DFT results

VPd$_4$Cu$_3$ (space group P4/mmm) by r²SCAN => mean atomic volume 13.4 Å³ per atom
Ti$_3$GaO (space group Cmcm) by r²SCAN => mean Bader charge on titanium atoms 1.08 e, mean Bader charge on gallium atoms -1.74 e, mean Bader charge on oxygen atoms -1.50 e
La$_2$Ni$_4$Al$_5$ (space group Fmmm) by r²SCAN => average imaginary part of the interband relative permittivity (800–2500 nm) 32
BiAsS$_3$ (space group Pnma) by r²SCAN+rVV10 => mean Bader basin volume V$_{Bader}$ of Bi 22.8 Å3, mean Bader basin volume V$_{Bader}$ of As 16.7 Å3, mean Bader basin volume V$_{Bader}$ of S 26.0 Å3
ZrAsS (space group Immm) by r²SCAN => average imaginary part of the interband relative permittivity (800–2500 nm) 9.4
C$_4$H$_4$N$_6$S$_2$ (space group C2/c) by r²SCAN+rVV10 shifted to the HSE06 gap => n$_∞$ 1.85, high-frequency dielectric constant ε$_∞$ 3.43, refractive index at a wavelength of 589 nm 1.89, long-wavelength birefringence 0.237, Δn(589 nm) 0.263, Abbe number (ν$_d$) 30
Ce$_2$Sc$_3$Si$_4$ (space group Pnma) by r²SCAN => calculated VBM–CBM gap 0.00 eV
ordered ZnGa$_{0.75}$Al$_{0.25}$ (space group C2/m) by r²SCAN => Zn 3d contribution to N(E$_F$) in states per eV per Zn atom 0.009, Ga 4s contribution to N(E$_F$) in states per eV per Ga atom 0.076, Ga 4p contribution to N(E$_F$) in states per eV per Ga atom 0.33, Al 3p contribution to N(E$_F$) in states per eV per Al atom 0.29